{"formula": "AlTaO4", "sg": "C2/m", "xc": "PBEsol", "shear modulus (Hill average) [GPa]": 82.11, "Young's modulus (Hill average) [GPa]": 215.8, "Poisson's ratio (Hill average)": 0.314, "longitudinal speed of sound in a polycrystal [km/s]": 6.882, "transverse speed of sound in a polycrystal [km/s]": 3.584, "elastic Debye temperature [K]": 524.9}
{"formula": "TaNbWP3", "sg": "Amm2", "xc": "SevenNet-0 (machine-learned potential)", "shear modulus (Hill average) [GPa]": 67.46, "Young's modulus (Hill average) [GPa]": 181.8, "highest zone-centre vibration of the computed cell [cm⁻¹]": 367.1, "Poisson's ratio (Hill average)": 0.347, "longitudinal speed of sound in a polycrystal [km/s]": 5.404, "transverse speed of sound in a polycrystal [km/s]": 2.614}
{"formula": "Cd4Zn4S6TeSe", "sg": "Fmm2", "xc": "Stillinger-Weber (force field)", "shear modulus (Hill average) [GPa]": 32.23, "Young's modulus (Hill average) [GPa]": 83.72, "highest zone-centre vibration of the computed cell [cm⁻¹]": 437.1, "energy of mixing from Cd2Zn2S3Se and Cd2Zn2S3Te in the Pmm2 structure [meV/atom]": 3.938}
{"formula": "Ga2Al2Sb3As", "sg": "R3m", "xc": "PET-MAD-S 1.6 (machine-learned potential)", "shear modulus (Hill average) [GPa]": 31.60, "Young's modulus (Hill average) [GPa]": 79.52, "elastic constant C11 [GPa]": 101.1, "elastic constant C12 [GPa]": 34.53, "elastic constant C13 [GPa]": 27.08, "elastic constant C33 [GPa]": 113.5}
{"formula": "Fe2Co3PtNi2", "sg": "Pmmm", "xc": "MACE-MPA-0 (machine-learned potential)", "shear modulus (Hill average) [GPa]": 92.16, "Young's modulus (Hill average) [GPa]": 239.2, "Poisson's ratio (Hill average)": 0.297}
{"formula": "RuNiAl2", "sg": "P4/mmm", "xc": "SevenNet-0 (machine-learned potential)", "shear modulus (Hill average) [GPa]": 49.85, "Young's modulus (Hill average) [GPa]": 139.0, "elastic constant C11 [GPa]": 271.4, "elastic constant C12 [GPa]": 215.0, "elastic constant C13 [GPa]": 185.6, "elastic constant C33 [GPa]": 266.5}
{"formula": "Na2BaCdSb2", "sg": "Pmc21", "xc": "SevenNet-l3i5 (machine-learned potential)", "shear modulus (Hill average) [GPa]": 7.20, "Young's modulus (Hill average) [GPa]": 19.57, "highest zone-centre vibration of the computed cell [cm⁻¹]": 163.6, "Poisson's ratio (Hill average)": 0.359, "longitudinal speed of sound in a polycrystal [km/s]": 2.651, "transverse speed of sound in a polycrystal [km/s]": 1.242}
{"formula": "In2Ga4PSb4As", "sg": "Pm", "xc": "SevenNet-l3i5 (machine-learned potential)", "shear modulus (Hill average) [GPa]": 19.89, "Young's modulus (Hill average) [GPa]": 51.44, "highest zone-centre vibration of the computed cell [cm⁻¹]": 313.9, "energy of mixing from In2Ga4PAs5 and In2Ga4PSb5 in the Pm structure [meV/atom]": 5.815, "Poisson's ratio (Hill average)": 0.293, "Vickers hardness (empirical estimate) [GPa]": 3.003}
{"formula": "InAlN2", "sg": "P3m1", "xc": "PET-OMat-S (machine-learned potential)", "shear modulus (Hill average) [GPa]": 80.94, "Young's modulus (Hill average) [GPa]": 205.3, "elastic constant C11 [GPa]": 254.5, "elastic constant C12 [GPa]": 92.14, "elastic constant C13 [GPa]": 80.26, "elastic constant C33 [GPa]": 317.0}
{"formula": "In5As2Sb3", "sg": "R3m", "xc": "PBEsol", "shear modulus (Hill average) [GPa]": 21.21, "Young's modulus (Hill average) [GPa]": 55.24, "elastic constant C11 [GPa]": 78.31, "elastic constant C12 [GPa]": 33.33, "elastic constant C13 [GPa]": 27.74, "elastic constant C33 [GPa]": 84.95}
{"formula": "Hg4SeS3", "sg": "P-43m", "xc": "LDA", "remark": "doubtful", "shear modulus (Hill average) [GPa]": 12.95, "Young's modulus (Hill average) [GPa]": 36.40, "Poisson's ratio (Hill average)": 0.405, "longitudinal speed of sound in a polycrystal [km/s]": 3.208, "transverse speed of sound in a polycrystal [km/s]": 1.279, "elastic Debye temperature [K]": 146.3}
{"formula": "ZrSc2Ru3P3", "sg": "Amm2", "xc": "MACE-MPA-0 (machine-learned potential)", "shear modulus (Hill average) [GPa]": 85.69, "Young's modulus (Hill average) [GPa]": 225.3, "highest zone-centre vibration of the computed cell [cm⁻¹]": 354.7, "Poisson's ratio (Hill average)": 0.315, "longitudinal speed of sound in a polycrystal [km/s]": 6.726, "transverse speed of sound in a polycrystal [km/s]": 3.498}